crystal, space group, system, method, remark, result, observed
Al₃GaIn₂N₆, "P3m1, no. 156", "Hg(Al) defect (site 2 of 3), 1-in-9 replacement", LDA, doubtful, net spin moment of the cell 0.414 μB; largest spin moment on one atom 0.030 μB, -
alpha-cobalt, -, "(0001)-oriented surface, slab thickness = 14.1 Å", PBE, -, net moment 1.67 μB/atom, -
GaAlF₆, "R-3, no. 148", -, PBE, -, computed band gap 5.77 eV, -
TiGeO₄, "C2/c, no. 15", "Zr(Ti) defect, 1-in-4 replacement", PBE0, -, computed widest gap near the Fermi level 5.045 eV; computed gap between filled and empty levels 5.045 eV, -
Ni₄Mn, "I4/mmm, no. 139", -, PBEsol, doubtful, volume 10.3 Å³/atom, -
In2GaAlAs4, Pmm2, -, PET-OMat-S (machine-learned potential), -, volume 26.5 Å³/atom, -
barium antimonate (BaSb₂O₆), "P-31m, no. 162", "Sbᵢ⁰ defect, 27-atom simulation cell, with respect to the elemental phases", PBEsol, -, defect formation energy 4.39 eV, -
WNbC₂, "P4/mmm, no. 123", "(110)-oriented surface, slab thickness = 6.6 Å", optB86b-vdW, -, density of states within about 0.2 eV of the Fermi level 0.582 states/eV per atom, -
SnGe₃Si₈, "P3m1, no. 156", "B(Si) defect (site 4 of 8), 1-in-24 replacement", PBE, -, lattice constant a 3.945 Å; lattice constant c 19.42 Å; mean distance from the doped site to its 4 nearest neighbours 2.111 Å; change in volume per atom -2.659 %, -
galena (lead(II) sulfide), -, "(110)-oriented surface, slab thickness = 8.3 Å", PBEsol, -, ionization energy 4.62 eV, PbS (Fm-3m): ionisation energy 5 eV (photoemission threshold)
Bi₂Sb₂S₃Te₂Se, "Cm, no. 8", "sheet, layer count 1", HSE06@PBE, -, computed smallest direct gap 1.309 eV, -
InGa₂SbBi₂, "P3m1, no. 156", "v(Sb)⁰ defect, 24-atom simulation cell, with respect to the elemental phases", PBEsol, -, defect formation energy 1.96 eV, -
Zr2CoP, P21/m, "(010) surface, 3.6 Å film", RPBE, -, work function 2.98 eV, -
NbTa₄N₅, "P-6m2, no. 187", "Mo(Nb) defect, 1-in-4 replacement", PBE, doubtful: it includes the strain energy of another functional's geometry, substitution energy 1.38 eV, -
α-molybdenum disilicide, -, "Ta(Mo) defect, 20% Ta-doped", LDA, -, density of states within about 0.4 eV of the Fermi level 0.227 states/eV per atom, -
AuLi₃, "Fm-3m, no. 225", -, PBE+D3, -, density of states within about 0.4 eV of the Fermi level 0.331 states/eV per atom, -
Mg₃SSeTe, "Imm2, no. 44", -, PBEsol, -, volume 27.0 Å³/atom, -
lanthanum lutetium oxide (LaLuO₃), "Pnma, no. 62", "(001)-oriented surface, slab thickness = 8.7 Å", PBEsol, -, electron affinity 1.93 eV, -
Zr₃GeO₈, "I-42m, no. 121", "v(Zr)⁰ defect (4-fold site), 24-atom simulation cell, with respect to the elemental phases", PBEsol, doubtful: it includes the strain energy of another functional's geometry, defect formation energy 16.81 eV, -
tin carbide (SnC), "R3m, no. 160", "B(C) defect (site 2 of 5), 5% B-doped", PBE, -, lattice constant a 3.599 Å; lattice constant c 44.26 Å; mean distance from the doped site to its 4 nearest neighbours 2.230 Å; change in volume per atom 0.680 %, -
Co₂LaGe, "R-3m, no. 166", "(11-20)-oriented surface, slab thickness = 4.0 Å", vdW-DF, -, work function 2.84 eV, -
InSbSe2Te, -, sheet, HSEsol, doubtful, ionization energy 6.07 eV, -
Cd₂Pb₃SeTe₄, "R-3m, no. 166", "(11-20)-oriented surface, slab thickness = 4.4 Å", PBE, doubtful: it includes the strain energy of another functional's geometry, surface energy 0.15 J/m2, -
La2TiBiO6, R3, "neutral H interstitial, 30-atom cell", HSE06, doubtful, computed widest gap near the Fermi level 1.612 eV, -
AlGa₂N₃, "Imm2, no. 44", "(010)-oriented surface, slab thickness = 9.5 Å", PBE+D3(BJ), -, ionization energy 5.86 eV, -
Pt₃SSe₃Te₂, "P3m1, no. 156", "Bi(Se) defect (site 3 of 3), 1-in-12 replacement", PET-OMAD-S (machine-learned potential), doubtful: it includes the strain energy of another functional's geometry, substitution energy 0.40 eV, -
Sn₃SiGe₄, "Cm, no. 8", "v(Sn)⁰ defect (site 3 of 3), 32-atom simulation cell, with respect to the elemental phases", r2SCAN, -, defect formation energy 1.74 eV, -
Pb₂Ge₆S₃Se₅, -, sheet, LDA, -, hole mass (harmonic mean over directions) 0.229 m_e, -
Zr₈CN₇, "P-1, no. 2", "O(N) defect (site 2 of 4), 1-in-14 replacement", PBE, -, density of states within about 0.4 eV of the Fermi level 0.312 states/eV per atom, -
CdHg5Te6, P1, -, HSE06@PBE, -, computed band gap 0.74 eV, -
silver aluminate (AgAlO₂), "Pna2₁, no. 33", "(010)-oriented surface, slab thickness = 10.3 Å", RPBE, -, electron affinity 4.82 eV, -
Hf₃SeS₅, -, sheet, PBEsol, -, mean distance to the nearest neighbour 2.562 Å; height between the outermost atoms 3.304 Å; lattice constant a 6.080 Å; mean distance from S to its 3 nearest neighbours 2.550 Å; mean distance from Se to its 3 nearest neighbours 2.685 Å, -